Task: estimate the HSE06+SOC result for conduction-band electrons in AuGe2S2 (C2/m).
Answer: Seebeck coefficient at 900 K (doping 1e+18 per cm³) 23 μV/K, Seebeck coefficient at 900 K (doping 1e+19 per cm³) 23 μV/K, Seebeck coefficient at 900 K (doping 1e+20 per cm³) 23 μV/K and Seebeck coefficient at 900 K (doping 1e+21 per cm³) 12 μV/K

Q: What does r2SCAN give for NdPdP (P6_3/mmc)?
A: The phonon-limited resistivity at 300 K is 44 μΩ cm.